Computed values

r²SCAN+rVV10 run on triclinic Cu4MnC2S2 in P1, no. 1 finished: crystallographic density D_x = 5.13 g/cm3, formation energy ΔE_cp relative to the most competing phases = 73 meV/atom, D(E_F) = 0.08 per eV per atom
r²SCAN+U run on rhombohedral nickel technetium oxide NiTcO3 in R3c, no. 161 finished: crystallographic density D_x = 6.51 g/cm3, formation energy ΔE_cp relative to the most competing phases = 33 meV/atom
DFT-r2SCAN run on Li2PdH2 in I4/mmm finished: crystallographic density D_x = 4.15 g/cm3, formation energy ΔE_cp relative to the most competing phases = -26 meV/atom, cohesive energy of the solid = 2.85 eV/atom, D(E_F) = 0.07 per eV per atom
DFT-r2SCAN run on monoclinic lutetium zinc oxide Lu2Zn2O5 in P21/c, no. 14 finished: crystallographic density D_x = 7.97 g/cm3, formation energy ΔE_cp relative to the most competing phases = 74 meV/atom, cohesive energy of the solid = 5.67 eV/atom
r²SCAN+rVV10 run on MgHg3Te4 in P-43m finished: crystallographic density D_x = 6.86 g/cm3, formation energy ΔE_cp relative to the most competing phases = 13 meV/atom, cohesive energy of the solid = 2.12 eV/atom
DFT-r2SCAN run on ilmenite-type VCuO3 in R-3, no. 148 finished: crystallographic density D_x = 5.47 g/cm3, formation energy ΔE_cp relative to the most competing phases = -4 meV/atom, cohesive energy of the solid = 5.33 eV/atom
DFT-r2SCAN run on orthorhombic MoSr2OS3 in Pca21, no. 29 finished: crystallographic density D_x = 4.33 g/cm3, formation energy ΔE_cp relative to the most competing phases = 104 meV/atom, cohesive energy of the solid = 4.98 eV/atom
DFT-r2SCAN run on tetragonal Al2SiSe in I-42d, no. 122 finished: crystallographic density D_x = 2.85 g/cm3, formation energy ΔE_cp relative to the most competing phases = 71 meV/atom, cohesive energy of the solid = 3.96 eV/atom
DFT-r2SCAN run on LaYIrO5 in C2/m finished: crystallographic density D_x = 7.35 g/cm3, formation energy ΔE_cp relative to the most competing phases = 27 meV/atom, cohesive energy of the solid = 6.40 eV/atom
DFT-r2SCAN run on TiVMnC in I4mm finished: crystallographic density D_x = 5.82 g/cm3, formation energy ΔE_cp relative to the most competing phases = 79 meV/atom, cohesive energy of the solid = 5.57 eV/atom, D(E_F) = 0.25 per eV per atom
r²SCAN+rVV10 run on monoclinic magnesium nickel antimonide Mg3NiSb in P2, no. 3 finished: crystallographic density D_x = 3.87 g/cm3, formation energy ΔE_cp relative to the most competing phases = 96 meV/atom, cohesive energy of the solid = 2.84 eV/atom, D(E_F) = 0.33 per eV per atom
DFT-r2SCAN run on trigonal manganese rhenium oxide MnRe2O6 in P-31m, no. 162 finished: crystallographic density D_x = 9.79 g/cm3, cohesive energy of the solid = 5.70 eV/atom, D(E_F) = 0.009 per eV per atom
r²SCAN+U run on orthorhombic beryllium manganese oxide BeMnO2 in Pna21, no. 33 finished: crystallographic density D_x = 4.17 g/cm3, formation energy ΔE_cp relative to the most competing phases = 49 meV/atom
DFT-r2SCAN run on triclinic chromium silicide CrSi3 in P-1, no. 2 finished: crystallographic density D_x = 4.40 g/cm3, formation energy ΔE_cp relative to the most competing phases = 233 meV/atom, cohesive energy of the solid = 4.34 eV/atom, D(E_F) = 0.05 per eV per atom
r²SCAN+rVV10 run on monoclinic nickel scandium selenide NiScSe in P21/m, no. 11 finished: crystallographic density D_x = 5.54 g/cm3, formation energy ΔE_cp relative to the most competing phases = 63 meV/atom, cohesive energy of the solid = 5.17 eV/atom, D(E_F) = 0.48 per eV per atom
DFT-r2SCAN run on tetragonal Co2GeS4 in I-4, no. 82 finished: crystallographic density D_x = 3.82 g/cm3, formation energy ΔE_cp relative to the most competing phases = 34 meV/atom, cohesive energy of the solid = 4.04 eV/atom
DFT-r2SCAN run on monoclinic LaGe (lanthanum monogermanide) in P21/c, no. 14, nonmagnetic calculation finished: crystallographic density D_x = 6.37 g/cm3, cohesive energy of the solid = 4.78 eV/atom, D(E_F) = 0.559 per eV per atom
r²SCAN+rVV10 run on RhAu3Sb2 in Pbam finished: crystallographic density D_x = 12.68 g/cm3, formation energy ΔE_cp relative to the most competing phases = 249 meV/atom, cohesive energy of the solid = 3.82 eV/atom, D(E_F) = 0.43 per eV per atom
DFT-PBEsol run on orthorhombic beryllium zinc phosphide Be3Zn3P4 in Pmm2, no. 25 finished: crystallographic density D_x = 3.71 g/cm3, formation energy ΔE_cp relative to the most competing phases = 39 meV/atom
r²SCAN+rVV10 run on tetragonal bismuth iron indium telluride BiFeInTe4 in P4/nmm, no. 129 finished: crystallographic density D_x = 6.76 g/cm3, formation energy ΔE_cp relative to the most competing phases = 134 meV/atom, cohesive energy of the solid = 3.02 eV/atom, D(E_F) = 0.42 per eV per atom
DFT-r2SCAN run on tetragonal magnesium rhodium aluminum boride Mg2Rh5AlB2 in P4/mbm, no. 127 finished: crystallographic density D_x = 8.05 g/cm3, formation energy ΔE_cp relative to the most competing phases = -57 meV/atom, cohesive energy of the solid = 5.41 eV/atom, D(E_F) = 0.25 per eV per atom
r²SCAN+rVV10 run on monoclinic scandium indium hafnium sulfide ScInHfS5 in C2/c, no. 15 finished: crystallographic density D_x = 4.53 g/cm3, formation energy ΔE_cp relative to the most competing phases = 39 meV/atom, cohesive energy of the solid = 5.19 eV/atom
r²SCAN+U+rVV10 run on Ti2SnO4 in P21 finished: crystallographic density D_x = 5.05 g/cm3, formation energy ΔE_cp relative to the most competing phases = 49 meV/atom, D(E_F) = 0.13 per eV per atom
DFT-r2SCAN run on hexagonal manganese carbide Mn7C3 in P63mc, no. 186 finished: crystallographic density D_x = 7.10 g/cm3, cohesive energy of the solid = 4.52 eV/atom, D(E_F) = 0.24 per eV per atom; vs experiment: Mn7C3 (Pnma): density 7.35 g/cm³ (X-ray density)
DFT-r2SCAN run on ScGaO2 in P21/m finished: crystallographic density D_x = 4.14 g/cm3, cohesive energy of the solid = 5.73 eV/atom
DFT-r2SCAN run on hexagonal indium boride In2B in P6/mmm, no. 191 finished: crystallographic density D_x = 6.90 g/cm3, formation energy ΔE_cp relative to the most competing phases = 236 meV/atom, cohesive energy of the solid = 3.43 eV/atom, D(E_F) = 0.39 per eV per atom
DFT-r2SCAN run on Mg2NbN3 in Cc finished: crystallographic density D_x = 4.82 g/cm3, formation energy ΔE_cp relative to the most competing phases = 17 meV/atom, cohesive energy of the solid = 5.26 eV/atom
DFT-r2SCAN run on tetragonal Ca3SiSe5 in P42/mcm, no. 132 finished: crystallographic density D_x = 3.45 g/cm3, formation energy ΔE_cp relative to the most competing phases = 165 meV/atom, cohesive energy of the solid = 4.18 eV/atom
r²SCAN+rVV10 run on triclinic bismuth molybdenum oxide BiMoO4 in P-1, no. 2 finished: crystallographic density D_x = 7.94 g/cm3, formation energy ΔE_cp relative to the most competing phases = 86 meV/atom, cohesive energy of the solid = 5.13 eV/atom, D(E_F) = 0.05 per eV per atom
DFT-r2SCAN run on orthorhombic sodium gadolinium chromium sulfide NaGdCr4S8 in Pmn21, no. 31 finished: crystallographic density D_x = 4.27 g/cm3, formation energy ΔE_cp relative to the most competing phases = 9 meV/atom, cohesive energy of the solid = 4.39 eV/atom
DFT-r2SCAN run on monoclinic gold gallium hafnium oxide AuGaHfO3 in P21/c, no. 14 finished: crystallographic density D_x = 10.22 g/cm3, formation energy ΔE_cp relative to the most competing phases = 51 meV/atom, cohesive energy of the solid = 5.98 eV/atom, D(E_F) = 0.07 per eV per atom
DFT-r2SCAN run on rhombohedral nickel thallium lead sulfide Ni3TlPbS2 in R-3m, no. 166 finished: crystallographic density D_x = 8.85 g/cm3, formation energy ΔE_cp relative to the most competing phases = 2 meV/atom, cohesive energy of the solid = 3.90 eV/atom, D(E_F) = 0.51 per eV per atom